{"compound": "Y3MgN", "space_group": "No. 221", "system": "(001) biaxial strain, ε = +1.5%", "method": "HSE06", "energy relative to the unstrained structure [meV per atom]": 2.583, "average in-plane normal stress (+ tensile, − compressive) [GPa]": 1.567}
{"compound": "AuCrZr2", "space_group": "No. 225", "system": "keeping the Zr2MoAu lattice", "method": "BLYP+SOC", "electronic density of states near the Fermi level (within about 0.2 eV) [states/eV per atom]": 1.035, "largest local spin magnetic moment μ_spin [μB]": 0.001}